First-principles data

DFT-PBEsol run on Cr2TaNbC4 (chromium tantalum niobium carbide) (R-3m, rhombohedral), R-3m order with 20% unlike pairs finished: volume = 9.7 Å³/atom
TM run on Ag2HgSnS2Se2 (Cm) finished: volume = 25.9 Å³/atom